DFT results

## Zr2S3Te (Pm)
rVV10 results
remark: without LO-TO splitting
highest zone-center phonon frequency: 302 cm⁻¹

## AgNi2Co (R-3m)
r2SCAN results
lowest optical phonon at the zone centre (negative if imaginary): 64.81 cm⁻¹

## V3Mn6Al2Ga (Immm)
r²SCAN+rVV10 results
remark: doubtful: it includes the strain energy of another functional's geometry
formation energy: -0.38 eV per atom

## AlB4N4P (R3m), +3.6% shear strain between [11-20] and [1-100]
HISS results
energy relative to the unstrained cell: 6.755 meV/atom
shear stress: 7.690 GPa